Formula & Symmetry & Case & Theory & Remark & Result \\
\hline
La4NiO8 & Cmmm & - & GGA-PBEsol & - & volume per atom 13.4 Å^3/atom \\
TiBrI2 & Ama2 & +1% uniaxial strain along [010] & rVV10 & doubtful: the k-mesh, or the interpolation on it, may be too coarse & total magnetic moment per atom 0.04 μ_B/atom \\